First-principles data

Task: estimate the rev-vdW-DF2 result for neutral molybdenum on the selenium site (next to 3 W) in Mo1 Se4 W1 [P-6m2, #187] (24-atom supercell).
Answer: average outward displacement of the defect's nearest neighbors -0.095 Å and maximum atomic displacement in the host lattice 0.095 Å

Q: What does LDA give for neutral vanadium on the titanium site in O3 Ti1 V1 [R3c, #161] (40-atom supercell) (remark: doubtful)?
A: The average outward displacement of the defect's nearest neighbors is -0.012 Å and the maximum atomic displacement in the host lattice is 0.077 Å.

Task: estimate the PBEsol result for a neutral manganese vacancy (site 3 of 3) in Cl3 Cs1 Mn1 [R3m, #160] (30-atom supercell).
Answer: average outward displacement of the defect's nearest neighbors 0.129 Å and maximum atomic displacement in the host lattice 0.216 Å

Task: estimate the PBEsol result for a neutral O vacancy (site 2 of 3) in ZrTi3O8 [Cmmm] (24-atom cell).
Answer: average outward displacement of the defect's nearest neighbors 0.378 Å and maximum atomic displacement in the host lattice 0.438 Å